Calculated properties

## FeSO₃ [No. 148]
r2SCAN+U results
electrons per atom (filled shells, Fe 3d): 6.2
band centre from the valence band top (filled shells, Fe 3d): -3.26 eV
electrons per atom (filled shells, S 3p): 2.1
band centre from the valence band top (filled shells, S 3p): -6.05 eV
electrons per atom (filled shells, O 2p): 5.0
band centre from the valence band top (filled shells, O 2p): -4.59 eV

## Zr₆Co₁₆Si₇ [No. 225]
r²SCAN results
net magnetic moment: 0.00 μB per atom

## Cu₂Cr₃TiSe₈ [No. 166]
r²SCAN results
elastic constant (C11): 125 GPa
elastic constant (C12): 62.8 GPa
elastic constant (C13): 58.0 GPa
elastic constant (C33): 115 GPa
elastic constant (C44): 29.0 GPa
elastic constant (C14): 1.5 GPa

## K₂NaHgF₆ [No. 14]
r²SCAN results
quadrupole coupling size (Na): 4.02 MHz
highest NQR line (Na): 2.07 MHz

## Zn₄MnOS₄ [No. 8]
r2SCAN shifted to the HSE06 gap results
theoretical onset above band gap: 0.06 eV
onset of direct absorption at 10 per μm: 3.86 eV
direct absorption at 589 nm: 0.00 per μm
efficiency of an ideal solar cell 0.5 μm thick by direct absorption: 9.0 %

## La4AgSn8 [Pmm2]
r²SCAN results
theoretical band gap with spin-orbit coupling: 0.00 eV

## Gd₃Al₂ [No. 136]
r²SCAN results
states at the Fermi level per eV per atom of its element (Gd 5d): 0.59
states at the Fermi level per eV per atom of its element (Gd 4f): 0.019
states at the Fermi level per eV per atom of its element (Al 3p): 0.29

## K₂NaInBr₄ [No. 10]
r²SCAN results
r2SCAN gap without the coupling: 3.20 eV

## NaPb₂AcSe₄ [No. 139]
r2SCAN+rVV10 results
formation energy: -1.34 eV per atom

## CsAgTcF₆ [No. 163]
HSE results
theoretical least direct gap: 4.40 eV

## K₃Ce₂TmS₆ [No. 12]
HSE results
remark: 4f levels left out
theoretical band gap: 3.01 eV

## CaFeV(P2O7)2 [P1]
r2SCAN+U results
field gradient Vzz (Ca): -4.21 ×10²¹ V/m²
field gradient's asymmetry (Ca): 0.81
quadrupole coupling size (Ca): 4.15 MHz
highest NQR line (Ca): 0.828 MHz
field gradient Vzz (Fe): -3.84 ×10²¹ V/m²
field gradient's asymmetry (Fe): 0.28

## K2Co(NO2)2Cl2 [P-1]
r2SCAN+U shifted to the HSE06 gap results
onset of direct absorption at 1 per μm: 3.69 eV
theoretical onset above band gap: 0.21 eV
onset of direct absorption at 10 per μm: 4.63 eV
direct absorption at 589 nm: 0.00 per μm
efficiency of an ideal solar cell 0.5 μm thick by direct absorption: 0.5 %

## Pr4Si3S12 [R3c]
r2SCAN shifted to the HSE06 gap results
refractive index at long wavelengths: 2.46
electronic permittivity: 6.06
refractive index at 589 nm: 2.59
birefringence at long wavelengths: 0.009
birefringence at 589 nm: 0.008
Abbe number: 15

## MgAl₂VO₆ [No. 1]
r2SCAN+U results
magnetisation: 0.13 T

## Na₂CuZnF₈ [No. 65]
r²SCAN results
electrons per atom (filled shells, Cu 3d): 8.6
band centre from the Fermi level (filled shells, Cu 3d): -3.76 eV
electrons per atom (filled shells, Zn 3d): 9.7
band centre from the Fermi level (filled shells, Zn 3d): -4.34 eV
electrons per atom (filled shells, F 2p): 5.7
band centre from the Fermi level (filled shells, F 2p): -2.03 eV

## CuMnNp₂O₈ [No. 65]
r²SCAN results
sizes of spin moments (with spin-orbit coupling, Cu): 0.60 μB
sizes of spin moments (with spin-orbit coupling, Mn): 3.19 μB
sizes of spin moments (with spin-orbit coupling, Np): 1.26 μB
net spin moment (with spin-orbit coupling): 5.81 μB per formula unit

## Hf6AuIn [Pm-3]
r²SCAN results
electrons per atom (filled shells, Hf 5d): 3.1
band centre from the Fermi level (filled shells, Hf 5d): -1.48 eV
electrons per atom (filled shells, Au 5d): 9.4
band centre from the Fermi level (filled shells, Au 5d): -5.19 eV
electrons per atom (filled shells, In 5s): 1.1
band centre from the Fermi level (filled shells, In 5s): -6.54 eV

## CdPuF₆ [No. 225]
r²SCAN results
sizes of spin moments (with spin-orbit coupling, Pu): 3.40 μB

## Gd₂UO₆ [No. 71]
r²SCAN results
electron mass (along a): 1.4 m_e
electron mass (along b): 31 m_e

## YAu₂Si [No. 62]
r²SCAN results
remark: metallic, and in good metals electrons carry most of the heat
bulk over shear modulus: 2.34
longitudinal sound speed: 4.14 km/s
transverse sound speed: 2.16 km/s
mean sound speed: 2.42 km/s
Debye temperature: 269 K
minimum lattice thermal conductivity: 0.66 W/(m K)

## CsRbBeI4 [P21/m]
r2SCAN+rVV10 results
electrons per atom (filled shells, Cs 5p): 6.0
band centre from the valence band top (filled shells, Cs 5p): -7.35 eV
electrons per atom (filled shells, Rb 4p): 6.0
band centre from the valence band top (filled shells, Rb 4p): -9.81 eV
electrons per atom (filled shells, I 5p): 5.4
band centre from the valence band top (filled shells, I 5p): -1.15 eV

## Gd₂ReC₂ [No. 62]
r²SCAN results
mean Bader charge (Gd): 1.57 e
mean Bader charge (Re): 0.13 e
mean Bader charge (C): -1.64 e

## BaPdAuSn₂ [No. 129]
r²SCAN results
density: 8.83 g/cm³

## Ca₂NiGe [No. 160]
r2SCAN+rVV10 results
width of hyperbolic range: 0.15 eV
mean interband ε2 from 800 to 2500 nm: 25

## Hf₄GaAsN₂ [No. 187]
r²SCAN results
unscreened plasma energy of free electrons: 3.63 eV
least unscreened plasma energy over polarisations: 2.66 eV
lowest plasmon: 19.34 eV
sunlight absorbed by an opaque piece: 43 %
daylight through a 10 nm film: 24 %
width of hyperbolic range: 0.00 eV

## HfTi₄S₈ [No. 166]
r²SCAN results
sizes of spin moments (with spin-orbit coupling, Ti): 0.23 μB
net spin moment (with spin-orbit coupling): 0.72 μB per formula unit

## Fe3RhAs4 [Pm]
r²SCAN results
elastic constant (C11): 189 GPa
elastic constant (C12): 58.6 GPa
elastic constant (C13): 70.7 GPa
elastic constant (C22): 140 GPa
elastic constant (C23): 42.6 GPa
elastic constant (C33): 180 GPa

## CuMnS₂ [No. 51]
r²SCAN results
magnetisation: 0.67 T
spin polarisation at Fermi level: 93 %

## Na₂Gd₂Ti₃O₁₀ [No. 139]
r²SCAN results
electrons per atom (filled shells, O 2p): 4.9
band centre from the valence band top (filled shells, O 2p): -2.37 eV

## AgZnGa [No. 156]
r²SCAN results
formation energy: 0.04 eV per atom

## Li₃Mn₂(HP₂O₇)(P₂O₇) [No. 1]
r2SCAN+U results
volume: 11.6 Å³ per atom